SiO$_{2}$, struck Si lattice atom, α-quartz type, 4-fold O coordination, 180 atoms per supercell, 0 K, a single 61.6 eV knock-on event about 3° off [10$\bar{1}$0], at 50° to the vector to a bonded atom, aimed 1.0 Å wide of the O atom 4.0 Å downrange by r²SCAN molecular dynamics (remark: may depend on what counts as a vacant site) → number of vacant O sites left 0.00, number of vacant Si sites left 1
PbZrO3 (space group Pbam), interstitial Ta by DFT (r2SCAN) (remark: this charge state isn't settled) → distance from the Ta atom to its nearest neighbour, O (charge +5) 1.91 Å, distance from the Ta atom to its nearest neighbour, O (charge +3) 1.91 Å, distance from the Ta atom to its nearest neighbour, O (charge -1) 1.95 Å, distance from the Ta atom to its nearest neighbour, O (charge -2) 2.02 Å
initially bare Ag(111), after adsorbing 6.9 S per nm², removal of one surface atom as Ag(g), 0.86 nm² cell by RPBE//r²SCAN+rVV10 (remark: not checked against measurements; a rebuilt layer, which a real surface needn't reach; an upper bound) → removal energy (at the easiest site found, with any ligands taken from the surface) 2.09 eV
non-crystalline TeO$_{2}$, reaction Te-O + HF → Te-F + H-O of one molecule with one Te-O bond, at a representative 1.99 Å Te–O bond, attacked Te coordinated by 4 O, leaving O by 2 Te, Te–O–Te angle 126°, before adsorption of the molecule by r²SCAN+rVV10 (remark: a learned potential made the glass) → Bader charge of the attacked Te 2.36 e, Bader charge of the leaving O -1.16 e
diamond cubic Si (space group #227), carbon interstitial defect next to aluminum at a substitutional site (C$_{\mathrm{i}}$–Al$_{\mathrm{Si}}$), spin magnetic moments of 0 and 1 μB in charge states +1 and 0, respectively, metastable in charge state 0 by DFT (r2SCAN) (remark: it has rearranged away from the named sites; the same atoms are lower as another defect; such barriers missed their lab check, and real ones can be far lower) → Marcus capture barrier (electron capture at charge +1) 1.24 eV, classical capture barrier from the configuration-coordinate curves (hole capture at charge 0) 0.59 eV, Marcus capture barrier (hole capture at charge 0) 0.33 eV
unpassivated Cu(111) surface, reaction Me* + H* → CH4 (ligand's removal by adsorbed hydrogen; following CH4 → Me* + H*), 0.88 nm² simulation cell by r²SCAN+rVV10 → Bader charge of the reacting C atom at the transition state -0.21 e, Bader charge of the reacting H atom at the transition state -0.11 e
tantalum nitride TaN (space group #189), aluminum-on-tantalum substitution (AlTa), energetically preferred site among the inequivalent ones by RPBE on r²SCAN geometries (remark: not checked against measurements; may not be converged with the cell's size) → solution energy (against bulk Al and bulk Ta) 1.30 eV
conversion of adsorbed CHC and adsorbed oxygen into adsorbed C2 and adsorbed OH on Rh(100) by harmonic transition-state theory on optB88-vdW//rev-vdW-DF2 (remark: the same calculation in rev-vdW-DF2 missed its lab check on barriers) → log10 of the forward rate constant in s⁻¹ (200 °C, per site at unit coverages) 0.4, log10 of the forward rate constant in s⁻¹ (300 °C, per site at unit coverages) 2.5, log10 of the forward rate constant in s⁻¹ (400 °C, per site at unit coverages) 4.0, log10 of the backward rate constant in s⁻¹ (300 °C, per site at unit coverages) 9.2
tetragonal SrTiO$_{3}$ (space group #140), hydrogen interstitial defect next to a magnesium-on-titanium substitution (H$_{\mathrm{i}}$–Mg$_{\mathrm{Ti}}$), charge 0, spin 1/2, about C1 symmetry, nucleus: O with 2 Ti at 1.95 to 1.98 Å and 3 Sr at 2.61 to 2.77 Å, 2.68 Å from the atom with the most spin by r²SCAN on HSE06 geometries (remark: this charge is never the stable one; some of the distortion may be the host's own) → quadrupole coupling eQVzz/h of ¹⁷O -1.29 MHz, net spin on the atom (in its Voronoi cell) 0.067 electrons
amorphous Ga-Zn oxide (Ga:Zn = 1:5), O atom (bonded to 1 Ga and 3 Zn; 2.80 Å from the defect) at an O vacancy with one H 2.4 Å away (charge -1; as H on metal; the missing O was bonded to 4 Zn; the metals nearest to the vacant site are Zn at 1.6 Å, Zn at 1.6 Å, Zn at 1.8 Å, Zn at 2.3 Å and Zn at 3.2 Å) by DFT (r2SCAN) (remark: not checked against measurements; a learned potential made the glass; the structure isn't a minimum in HSE06; it may ionize in a larger cell; metals trap two of the electrons, and in HSE06 such forms are almost never as stable as charge +1; without the cell's charged background, about 0.2 eV higher per unit of positive charge; with the core hole its sign may differ) → initial-state O 1s binding-energy shift (relative to its element's mean in the defect-free film) 0.09 eV, initial-state O 1s binding-energy shift (relative to the same atom without the defect) 0.14 eV
gaseous Ru(OMe), name: methoxoruthenium by binary-encounter-Bethe (BEB) theory on Hartree-Fock orbitals with an ωB97M-V threshold (remark: not checked against measurements) → electron-impact ionization rate coefficient (Maxwellian electrons, kT = 2 eV) 7.1e-16 m³/s, electron-impact ionization rate coefficient (Maxwellian electrons, kT = 3 eV) 4.1e-15 m³/s
α-CaF$_{2}$, sodium-on-calcium substitution (NaCa), total magnetic moment 2 μB for q = +1 and 1 μB for q = 0 by DFT (r2SCAN) (remark: one charge would lose its carrier to a band; this method missed its lab check) → transition level above valence band (+1/0) -0.25 eV, transition level below conduction band (+1/0) 8.28 eV
tetragonal (P42/nmc) Hf$_{0.5}$Zr$_{0.5}$O$_{2}$ doped with 12.5 at.% Ce (cation basis), film constrained in plane to the (001) net of the polar phase, biaxially strained by 0%, own lowest-energy orientation, alloy modeled by one Hf$_{14}$Zr$_{14}$Ce$_{4}$O$_{64}$ SQS by r²SCAN+rVV10 → mean bond length of O 2.160 Å
SiC (space group #216), Cu_Si at the Si core of the Lomer edge dislocation, Burgers vector 1/2⟨110⟩, line along ⟨110⟩, glide plane (001), core structure: 5/7 ring, one defect per 12.3 Å of line by DFT (r2SCAN) (remark: this method missed its lab check in Si; the crystal between the cell's cores is strongly sheared) → binding energy to the dislocation (positive if they attract, Fermi level 0.34 eV above the valence band) 1.24 eV, binding energy to the dislocation (positive if they attract, Fermi level 1.66 eV above the valence band) 1.38 eV
Ni (space group #225), kink in the {100}-microfaceted close-packed step (A step) on the (111) surface, Ni atom with coordination number 8 (cutoff 2.94 Å) on the unreconstructed (9 7 13) vicinal surface, kink spacing 6.1 Å, terrace width 8.2 Å by DFT-PBEsol → outward displacement from the bulk site (normal to the vicinal surface) -0.08 Å, mean change in its bond lengths from the bulk -1.1 %, centre of its occupied d states (relative to the Fermi level) -1.76 eV, atomic magnetic moment 0.71 μB
CuAu-type InGaAs$_{2}$, hydrogen interstitial defect next to a sulfur-on-arsenic substitution (H$_{\mathrm{i}}$–S$_{\mathrm{As}}$), In and Ga in alternate (001) planes (the real alloy is mostly random), charge 0, atom: In with 1 S at 2.57 Å and 3 As at 2.61 to 2.63 Å, 2.6 Å from the defect by r²SCAN ΔSCF (remark: such values missed their lab check, which had only other elements; one k-point can split like atoms by about 0.3 eV) → core-level In 3d binding-energy shift (relative to the perfect crystal) 0.28 eV, initial-state part of the In 3d shift (relative to the perfect crystal) 0.20 eV, final-state (screening) part of the In 3d shift (relative to the perfect crystal) 0.08 eV